Simulation summary

formula  case  functional  length of the new H-O bond in the product [Å]  length of the new N-Si bond in the product [Å]
α-cristobalite SiO$_2$(101) slab terminated with chlorine at 4.9 atoms/nm²  reaction aniline → NHPh* + H* (by N-H scission, opening one of the surface's Si-O bonds), 1.63 nm² cell  r²SCAN+rVV10  0.99  1.72